[r2SCAN on r2SCAN+rVV10 geometries] freestanding ZrO₂ membrane with (001) faces and 6 cation layers, derived from the polar oIII polymorph (Pca2_1), polar axis c, with 2 HCl taken up on each face per 27 Å² cell, faces named by its polarization as cut (remark: not checked against measurements; the film left that phase as it relaxed, and what it became depends on the search): surface excess energy per unit area relative to the parent crystal and gaseous HCl at 0 K, averaged over both sides = -0.195 J/m2, formation energy relative to monoclinic P21/c bulk and gas-phase HCl at 0 K = -4.2 meV per cation
[HSE06 on r2SCAN+rVV10 geometries] vacuum-separated HfO₂ (101) slab containing 2 cation planes and constructed from the tetragonal structure (space group P42/nmc), indexed on a 3.6 × 3.6 × 5.2 Å cell, in-plane lattice relaxed, with areas as cut, bare (remark: not checked against measurements; the film left that phase as it relaxed, and what it became depends on the search): surface excess energy per unit area relative to the parent crystal, averaged over both sides = 0.756 J/m2, energy with respect to the bulk monoclinic (P21/c) phase = 681.9 meV per cation, size of the vacuum-level shift from one face to the other = 0.00 eV
[r2SCAN on r2SCAN+rVV10 geometries] freestanding Hf₀.₅Zr₀.₅O₂ membrane with (111) faces and 5 cation layers, derived from the polar oIII polymorph (Pca2_1), polar axis c, Hf and Zr in alternate planes, with 4 × (O replaced by 2 F) on each face per 45 Å² cell (remark: not checked against measurements; includes the effect of the field from its faces' net charge): slab excess energy over the bulk crystal and isolated HF and H₂O at 0 K, divided by the combined area of both faces = -0.987 J/m2, total energy referenced to the monoclinic (P21/c) bulk crystal and isolated HF and H₂O at T = 0 K = -225.0 meV per cation, formation energy of the F-substituted slab from the clean slab and HF with loss of H₂O, per O replaced by 2 F (negative if favourable) = -1.700 eV